Computed values

We ran transition-state theory on r2SCAN+rVV10 on bis(N,N'-diisopropylacetamidinato)cobalt adsorbed on bare (0001) face of ruthenium (1.57 nm² cell) (remark: the adsorbed molecule has a nearly broken bond) and found that its Arrhenius desorption activation energy of the intact molecule at 250 °C is 4.47 eV, its log10 of the pre-exponential for desorption of the adsorbed molecule without reaction, in s⁻¹, at 250 °C is 26.1, its log10 of the first-order rate constant for molecular desorption in s⁻¹ at 150 °C is -27.1, its log10 of the first-order rate constant for molecular desorption in s⁻¹ at 250 °C is -16.9, its log10 of the first-order rate constant for molecular desorption in s⁻¹ at 350 °C is -10.0 and its log10 of the first-order rate constant for molecular desorption in s⁻¹ at 450 °C is -5.1.